DFT results

We ran r²SCAN on YCo3B2 (yttrium cobalt boride) in P6/mmm, No. 191 and found that its Y 4d partial density of states at the Fermi level per eV per Y atom is 0.20, its Co 3d partial density of states at the Fermi level per eV per Co atom is 0.40 and its B 2p partial density of states at the Fermi level per eV per B atom is 0.18. We ran r²SCAN on TiRuRhSb (titanium ruthenium rhodium antimonide) in I-4m2, No. 119 and found that its Ti 3d partial density of states at the Fermi level per eV per Ti atom is 0.29, its Ru 4d partial density of states at the Fermi level per eV per Ru atom is 0.16, its Rh 4d partial density of states at the Fermi level per eV per Rh atom is 0.17, its Sb 5s partial density of states at the Fermi level per eV per Sb atom is 0.003 and its Sb 5p partial density of states at the Fermi level per eV per Sb atom is 0.095. We ran r²SCAN on LaMg3Rh8 in R3m and found that its La 5d partial density of states at the Fermi level per eV per La atom is 0.19, its La 4f partial density of states at the Fermi level per eV per La atom is 0.035 and its Rh 4d partial density of states at the Fermi level per eV per Rh atom is 1.10. When intermetallic SrPdZn2Al in Imm2, No. 44 is calculated with r²SCAN, the Sr 4d partial density of states at the Fermi level per eV per Sr atom is 0.70, the Pd 4d partial density of states at the Fermi level per eV per Pd atom is 0.18, the Zn 3d partial density of states at the Fermi level per eV per Zn atom is 0.010 and the Al 3p partial density of states at the Fermi level per eV per Al atom is 0.69.